DFT results

4-atom Ir cluster on the bare IrO2(110) surface, lowest-energy non-flat-lying structure | r2SCAN+rVV10 (remark: the thin slab distorts) | shortest Ir-Ir distance in the cluster 2.34 Å | nearest-neighbour distance to surface O 1.96 Å | q_B(cluster) 1.29 e | net Hirshfeld spin moment of the cluster 0.5 μB | energy to detach the cluster from the support with its shape held frozen (positive if bound) 10.76 eV
c-Si, aluminum–vacancy pair (Al_Si–Vac_Si), net magnetization 2 μB (q = -1), 1 μB (q = -2) | hybrid DFT (HSE06) (remark: the spin is unsure; it has rearranged away from the named sites) | mass-weighted displacement ΔQ between charge states -1 and -2 1.78 amu^½ Å | largest atomic displacement between the -1 and -2 charge states 0.26 Å
NiSi(010) (clean surface, Pnma indexing, b = shortest axis), surface Si atom (bonded to 4 Ni and Si, and to O of the adsorbate; 0.2 Å above the adsorbate-free surface's top heavy atom) beside intact adsorbed N2O, areal coverage of 0.89 per square nanometer | r2SCAN on r2SCAN+rVV10 geometries (remark: the thin slab distorts; the surface is metastable, as it has a lower form; at best metastable, as a reacted form is lower; a bond of the surface opens) | ground-state QTAIM charge of Si 1.00 e | Bader charge on Si in the core-hole state, including the charge of the hole 0.31 e
Pu2C3-type Y2C3, DFT-r2SCAN optimised crystal structure | DFT (r2SCAN) | specific Sharvin conductance, (001) plane 0.133 ×10¹⁵ S/m² | specific Sharvin conductance, (110) plane 0.136 ×10¹⁵ S/m² | specific Sharvin conductance, (111) plane 0.138 ×10¹⁵ S/m²
SiO2 on (001) silicon (model 2), Si atom (bonded to 4 Si at 2.33 to 2.36 Å; 2.6 Å from the defect's centre; 6.5 Å into the Si from the interface) at interstitial H (charge -1; 9.1 Å into the Si from the interface) in a stack | HSE06 ΔSCF (remark: atoms' shifts narrowly missed their lab check; one small model of the interface; the frozen core made Si's shifts 12% too large in test molecules) | E_B(Si 2p, with defect) − E_B(Si 2p, same atom without defect) -0.59 eV
Lu-doped zinc-blende Ga0.75Sc0.25N (8.33% of cations replaced), zero stress, one Ga32Sc12Lu4N48 special quasirandom structure (SQS) | r2SCAN+rVV10 | average Bader charge per Ga atom 1.62 e | average Bader charge per Sc atom 1.88 e | average Bader charge per Lu atom 1.92 e | average Bader charge per N atom -1.71 e
gas-phase reaction InMe2(vinyl) → InMe2 + vinyl | a collision-limit estimate on CCSD(T)//PBE0-D3(BJ) (remark: not checked against measurements) | upper bound on log10(k∞/s⁻¹) at 200 °C -14.5 | upper bound on log10(k∞/s⁻¹) at 300 °C -8.6 | upper bound on log10(k∞/s⁻¹) at 400 °C -4.5
5-atom palladium cluster supported on bare β-Mo2N(001), adsorbed without reacting with the surface | DFT (PBEsol) (remark: the same calculation in r2SCAN+rVV10 missed its lab check) | energy of the heaped or upright form less the flat-lying form 2.00 eV
rhombohedral YOF, ruthenium in an interstitial position (Ru_i) | hybrid DFT (HSE06) (remark: a lower state may be missing; less sure for a partly filled d or f shell; the host's gap may be too narrow; this method missed its lab check) | transition level ε(+2/+3) measured from the VBM 1.98 eV | transition level ε(+2/+3) measured down from the CBM 4.65 eV | transition level ε(+1/+2) measured from the VBM 4.01 eV | transition level ε(+1/+2) measured down from the CBM 2.62 eV | transition level ε(0/+1) measured from the VBM 4.66 eV | transition level ε(0/+1) measured down from the CBM 1.97 eV
the eighth transition state in the aqueous cleavage of the Si-N bond of Si(NH2)3-NHSi(OH)3 (a cluster model of silicon nitride) by HF with H3O⁺, 3 further explicit waters, etchant at 1 mol/L, its parts already together, associative path; at this point: Si-N breaks | ωB97M-V/SMD//B3LYP-D4 | Wiberg index of the scissile Si–N bond to the leaving group 0.11 | IAO net charge q(Si) of the central atom 1.82 e | leaving N atom charge (IAO) -1.03 e
amorphous Cu65C35, melt-quenched | r2SCAN on PBEsol geometries (remark: some light atoms bonded to each other; not fully relaxed; a learned potential made the glass) | estimated proportion of the projected density of states (PDOS) at E_F due to Cu 80 % | estimated proportion of the projected density of states (PDOS) at E_F due to C 20 %
elementary step CHOH* → COH* + H* on the N-terminated (10-11) surface of ε-phase TaN | optB88-vdW//rev-vdW-DF2 (remark: not checked against measurements) | reaction energy at infinite separation of the adsorbed species -0.44 eV
crystalline YF3 [Pnma], etch reaction YF3(s) + 2 Hacac(g) → YF(acac)2(g) + 2 HF(g) | RPBE//r2SCAN+rVV10 (remark: only r2SCAN+rVV10 has a lab check's verdict) | ΔE_rxn per atom removed (overall reaction) 1.87 eV
m-HfO2, ruthenium atom occupying a hafnium lattice site (Ru_Hf), 0 charge state, S = 1, near-C1 symmetry | hybrid DFT (HSE06) | total net spin on hafnium atoms 0.02 electrons | total net spin on oxygen atoms 0.39 electrons | total net spin on ruthenium atoms 1.59 electrons
Be12W [I4/mmm, #139], DFT-r2SCAN optimised crystal structure | LAK | ρ₀λ product along a (constant mean free path approximation) 29.9 ×10⁻¹⁶ Ω m² | product of bulk resistivity and electron mean free path for current along c, with constant mean free path 17.6 ×10⁻¹⁶ Ω m² | ρλ (constant λ, from direction-averaged σ) 24.2 ×10⁻¹⁶ Ω m²
H2O2 adsorbed on hydroxylated monoclinic ZrO2(-111), with 4.5 bridging OH per nm², coverage 0.75 per nm², reacted: split into O2H (on Zr) and H (on O), 1 O-H bond opened | r2SCAN+rVV10 (remark: not checked against measurements; other products may be lower) | energy of reactive adsorption from the gas phase, negative for exothermic adsorption -1.63 eV
bare Ru(0001), O atom (bonded to C, and to Ru of the surface; accepting an H bond from O) of intact adsorbed hexafluoroacetylacetone (enol), coverage 0.99 per nm² | r2SCAN ΔSCF on r2SCAN+rVV10 geometries (remark: not checked against measurements) | core-level O 1s binding-energy shift (relative to O bonded to C in gaseous Hhfac, after adding the adsorbate-free surface's work function) -3.39 eV | initial-state part of the O 1s shift (relative to O bonded to C in gaseous Hhfac, after adding the adsorbate-free surface's work function) -0.35 eV | final-state (screening) part of the O 1s shift (relative to O bonded to C in gaseous Hhfac, after adding the adsorbate-free surface's work function) -3.04 eV
oxygen vacancy with incorporated nitrogen near the interface between amorphous Al2O3 and the amorphous InGaZn4O7 beneath it, 0.1 angstroms inside the Al2O3 (amorphous) from interface 1 | HISS (remark: one site in one model; a metastable level in HSE06; the same calculation in HSE06 missed its lab check) | defect level (+1/0) above E_V of a-InGaZn4O7 2.10 eV | defect level (0/-1) above E_V of a-InGaZn4O7 2.03 eV
CuCl(110) facet, ligand transfer Cl* + H(Me2amd) → Me2amd* + HCl (Me2amd = N,N'-dimethylacetamidinate), which hands Me2amd to a top Cu atom (originally bonded to 3 Cl), in-plane supercell area: 1.60 nm2 | rev-vdW-DF2//r2SCAN+rVV10 (remark: r2SCAN+rVV10 missed its lab check on barriers; a higher saddle may lie on the way; the whole slab distorted, so it may not be the real surface) | activation barrier relative to the adsorbed state 1.37 eV | energy of the TS referenced to the separated reactants 0.08 eV | barrier for the reverse step, starting from an intermediate 0.46 eV
gas-phase reaction [ZnH(NH2)]2 → 2 ZnH(NH2) | CCSD(T)//PBE0-D3(BJ) (remark: not checked against measurements) | dissociation enthalpy (T = 298 K) 146.0 kJ/mol
the reaction SiCl2I2* → SiCl2I* + I* on Si-terminated tetragonal MoSi2(112) | harmonic transition-state theory on optB88-vdW//rev-vdW-DF2 (remark: the same calculation in rev-vdW-DF2 missed its lab check on barriers; an adsorbate has partly split) | log10(k_f/s⁻¹) at 200 °C 11.3 | log10(k_f/s⁻¹) at 300 °C 11.6 | log10(k_f/s⁻¹) at 400 °C 11.7
GaN (wurtzite), Y content 16.7% of cation sites, (0001) film, equibiaxial strain +3%, one SQS realization (Ga40Y8N48), lowest unconstrained path found for polarization switching in 48 f.u. | r2SCAN+rVV10 | cell volume per cation at the saddle point 25.65 Å³ | c/a ratio at the transition state 1.530 | computed bandgap (at the transition state) 1.72 eV
amorphous Zr2Al2O7, reaction Al-O + NH3 → Al-NH2 + H-O of one molecule with one Al-O bond, at one 1.78 Å bond picked as typical, with the attacked Al bonded to 5 O, and the leaving O to 2 Al and 1 Zr at angles of 95° and 136° to the bond, before the molecule comes | r2SCAN+rVV10 (remark: a learned potential made the glass) | net atomic charge on the attacked Al (Bader) 2.50 e | Bader charge on the leaving O atom -1.57 e
oxygen vacancy with incorporated hydrogen near the interface between amorphous SiO2 and the amorphous InGaZnO4 beneath it, 2.2 angstroms inside the InGaZnO4 (amorphous) from interface 1 | DFT (r2SCAN) (remark: one site in one model; a lower structure may be missing; the passivant doesn't stay bonded at the defect; includes a wider rearrangement of the stack; its depth differs with its charge; not checked against measurements) | ΔE of the passivation reaction with H2 molecules as reference, E_F = midgap of a-InGaZnO4 (ΔE < 0 exothermic) -1.77 eV